r2SCAN gives AlIr2Co2Ti2Mg (No. 115) a B0 of 185 GPa.
r2SCAN predicts that ZnLaPO (No. 129) has a B0 of 80 GPa.
r2SCAN predicts that SiO2 (I-42d) has a B0 of 26 GPa. Experimentally, SiO2 (amorphous) has a bulk modulus of 36.5 GPa (isothermal).
r2SCAN gives Au3Pd4Hf (No. 139) a B0 of 170 GPa.
r2SCAN+rVV10 gives SnAg2Te3 (No. 44) a B0 of 43 GPa.
r2SCAN predicts that RuMoTi2 (No. 123) has a B0 of 204 GPa.
r2SCAN gives Rh2In2O7 (No. 227) a B0 of 216 GPa.
r2SCAN gives Hg7Ag2P8Br6 (No. 12) a B0 of 52 GPa.
r2SCAN gives Pt3PdSc2Si4 (No. 115) a B0 of 165 GPa.
r2SCAN gives InAuMg (No. 216) a B0 of 74 GPa.
r2SCAN gives GaIn2Y (No. 123) a B0 of 64 GPa.
r2SCAN predicts that Mn3CoAl4 (P4/mmm) has a B0 of 100 GPa.